Computed values

1. As$_2$S$_3$O$_{12}$ [P2$_1$/c], (10-2) surface, outermost layer O, subsurface a half-occupied layer of O and O: r2SCAN+rVV10 filled surface states above valence top 0.46 eV, tensile surface stress averaged over directions 0.5 N/m
2. Ba3ThSe5S2 [Imm2, No. 44], H_{i}, in the growth that favours it most: r2SCAN+rVV10 with HSE06 band edges (remark: further charges may be stable) formation energy with Fermi level at valence band top (charge +1) 0.45 eV, formation energy with Fermi level at valence band top (charge -1) 2.00 eV
3. C$_{22}$H$_{18}$CuN$_{10}$O$_{14}$S$_4$ [P-1], (10-1) surface, outermost layer 2 H (out of OH$_2$), subsurface S, C, O (out of OH$_2$) and C, from the bulk band edges: HSE06 hybrid DFT electron affinity 3.49 eV
4. ordered In$_{0.875}$Al$_{0.125}$As [F-43m], C$_{\mathrm{As}}$ defect, Wyckoff 16e, x = 0.88, y = 0.88, z = 0.88: r2SCAN+rVV10 with HSE06 band edges transition level above valence band (0/-1) 0.04 eV, transition level below conduction band (0/-1) 0.66 eV